{"compound": "ZrSiO4", "space_group": "I41/amd", "system": "P on Si's site next to a vacancy of Si, charge -3, atom: O with 1 P at 1.55 Å and 2 Zr at 2.20 to 2.39 Å, 1.5 Å from the defect", "method": "r2SCAN ΔSCF", "remark": "such values missed their lab check", "core-level O 1s binding-energy shift (relative to the perfect crystal) [eV]": 0.39, "initial-state part of the O 1s shift (relative to the perfect crystal) [eV]": 0.21, "final-state (screening) part of the O 1s shift (relative to the perfect crystal) [eV]": 0.18}
{"compound": "amorphous InGaZnO4 with 6.9 OH groups/nm²", "system": "surface O atom (bonded to Ga and In, and to Ga of the adsorbate; 0.4 Å below the adsorbate-free surface's top heavy atom) beside the adsorbed product of the step O-GaEt2* + H2O → O-GaEt(OH)* + C2H6 (earlier: GaEt3 binds at O-H and loses Et as C2H6), surface coverage 0.86 nm⁻²", "method": "HSE06 ΔSCF on r2SCAN+rVV10 geometries", "remark": "its lab check passed, but had no case like this; one small patch, and a learned potential made the glass; the surface is metastable, as it has a lower form; the product may have lower forms", "core-level O 1s binding-energy shift (relative to the substrate's own line) [eV]": 0.38}
{"compound": "bare hexagonal La2O3(0001)", "system": "surface O atom (bonded to 3 La, and to C of the adsorbate; 0.4 Å above the adsorbate-free surface's top heavy atom) beside intact adsorbed acetylacetone (enol), coverage 0.83 per nm²", "method": "HSE06 ΔSCF on r2SCAN+rVV10 geometries", "remark": "its lab check passed, but had no case like this; the substrate's O line converged slowly; at best metastable, as a reacted form is lower; a little less sure, as it converged slowly", "core-level O 1s binding-energy shift (relative to the substrate's own line) [eV]": 2.12}
{"compound": "bare cubic TaN(100), distorted", "system": "O atom (bonded to C, and to Ta of the surface; one of 2 alike) of intact adsorbed CO2, coverage 0.65 per nm²", "method": "r2SCAN ΔSCF on r2SCAN+rVV10 geometries", "remark": "not checked against measurements; the thin slab distorts; the surface is metastable, as it has a lower form; the slab is probably too thin, so it may be 0.4 eV off; a bond of the surface opens", "core-level O 1s binding-energy shift (relative to O bonded to C in gaseous CO2, after adding the adsorbate-free surface's work function) [eV]": -7.02, "initial-state part of the O 1s shift (relative to O bonded to C in gaseous CO2, after adding the adsorbate-free surface's work function) [eV]": -2.62, "final-state (screening) part of the O 1s shift (relative to O bonded to C in gaseous CO2, after adding the adsorbate-free surface's work function) [eV]": -4.40}
{"compound": "amorphous In-Ga oxide (In:Ga = 2:1)", "system": "O atom (of a hydroxyl; neighbours In at 2.15 Å (which has 5 O), In at 2.18 Å (7 O), In at 2.32 Å (5 O); H at 1.006 Å; 1.01 Å from the defect) at interstitial H (charge -1; as a hydroxyl; nearest metals Ga at 2.4 Å, In at 2.5 Å, In at 2.7 Å, In at 2.7 Å and In at 2.8 Å)", "method": "r2SCAN ΔSCF", "remark": "a learned potential made the glass; metals trap two of the electrons, and in HSE06 such forms are almost never as stable as charge +1; without the cell's charged background, about 0.2 eV higher per unit of positive charge", "core-level O 1s binding-energy shift (relative to its element's mean in the defect-free film) [eV]": 0.65}
{"compound": "Al2O3/Al0.25Ga0.75N(0001) stack", "system": "O atom (bonded to 1 Ga at 1.85 Å and 2 Al at 1.85 to 1.89 Å; 2.9 Å from the defect's centre; 0.9 Å into the amorphous Al2O3 from the interface at the Ga face (0001) of Al0.25Ga0.75N) at an N vacancy with added F (charge +2; 1.4 Å into the Al0.25Ga0.75N from the interface at the Ga face (0001) of Al0.25Ga0.75N) in a stack", "method": "r2SCAN ΔSCF on HSE06 geometries", "remark": "atoms' shifts narrowly missed their lab check; one small model of the interface; the glass has partly ordered", "core-level O 1s binding-energy shift (relative to the same atom without the defect) [eV]": 1.14}
{"compound": "amorphous phase of In-Ga-Zn-O with 1:2:1 cation stoichiometry", "system": "O atom (neighbours Ga at 1.89 Å (which has 4 O), Ga at 1.94 Å (5 O), Ga at 1.95 Å (4 O); 3.29 Å from the defect) at an O vacancy (charge +2; the missing O was bonded to 1 In and 2 Ga; nearest metals Ga at 2.1 Å, Ga at 2.3 Å, In at 3.2 Å, In at 3.4 Å and Ga at 3.5 Å)", "method": "LAK ΔSCF on r2SCAN geometries", "remark": "not checked against measurements; a learned potential made the glass; the structure isn't a minimum in HSE06; includes a lasting rearrangement of the glass; without the cell's charged background, about 0.2 eV higher per unit of positive charge", "core-level O 1s binding-energy shift (relative to its element's mean in the defect-free film) [eV]": 0.89}
{"compound": "amorphous In-Zn oxide (In:Zn = 5:1)", "system": "O atom (neighbours In at 2.11 Å (which has 5 O), In at 2.23 Å (5 O), In at 2.30 Å (6 O), In at 2.31 Å (6 O); 2.41 Å from the defect) at interstitial H (charge -1; as H on metal; nearest metals In at 1.9 Å, In at 2.0 Å, In at 2.8 Å, Zn at 3.0 Å and In at 3.2 Å)", "method": "r2SCAN ΔSCF", "remark": "not checked against measurements; a learned potential made the glass; usually not the lowest form at this charge; includes a lasting rearrangement of the glass; without the cell's charged background, about 0.2 eV higher per unit of positive charge", "core-level O 1s binding-energy shift (relative to its element's mean in the defect-free film) [eV]": -0.26}